We ran optB88-vdW//rev-vdW-DF2 on cyclo[C(CH2CH3)(O)CHCHCHCHCH](ads) on Ru(0001) (remark: the same calculation in rev-vdW-DF2 missed its lab check) and found that its ΔE_form with CH4, H2O and H2 gases as the energy reference is 5.68 eV. When [MoF5(H2O)] (solvent: water) (geometry: octahedral, multiplicity: 2) is calculated with B3LYP-D4/C-PCM with no outer waters, the highest harmonic frequency is 3766 cm-1. We ran vdW-DF2 on acetylacetone (enol) adsorbed on Co(0001), with a full layer of H in fcc hollows (1.19 intact molecules per nm²) (remark: not checked against measurements) and found that its ΔE_ads (negative means binding) is -0.53 eV. We ran rev-vdW-DF2 on the reaction 15 Ni2Si(s) + Ni(Me-amd)2(g) → Ni31Si12(s) + Si3N4(s) + 7/2 C(s) + 9/2 CH4(g) (Me-amd: N,N'-dimethylacetamidinate) (remark: this method missed its lab check, putting depositions too far uphill) and found that its E_elec(products) − E_elec(reactants) is -8.43 eV, its reaction Gibbs energy at 200 °C with all gaseous species at partial pressures of 1 bar is -10.27 eV, its reaction Gibbs energy at 300 °C with all gaseous species at partial pressures of 1 bar is -10.58 eV and its reaction Gibbs energy at 400 °C with all gaseous species at partial pressures of 1 bar is -10.87 eV.